Simulation summary

r²SCAN+D3(BJ) predicts that HfTiAl6 (P-6m2) has a volume of 16.0 Å³/atom.
MACE-MPA-0 (machine-learned potential) predicts that Co3Ge2 (R-3m) has a volume of 13.0 Å³/atom.